Computed values

At the rev-vdW-DF2 level, Ti(OMe)4 adsorbed on bare Co(0001) (molecular adsorbate, areal density 0.68 nm⁻²) shows a minimum Ti-Co distance between adsorbate Ti and surface Co of 2.27 angstrom.